Computed values

At the Eliashberg theory (on r2SCAN's linear response, with PBEsol's spin-orbit correction) level, Ta4Nb4W (space group I4/mmm) shows a ξ_0 (clean limit) of 43 nm, a product λ⟨ω²⟩ of EPC constant and mean square phonon frequency in r2SCAN, with any SOC correction of 241 meV² and a r2SCAN logarithmically averaged phonon energy ħω_log, with the spin-orbit coupling correction if any of 13.6 meV.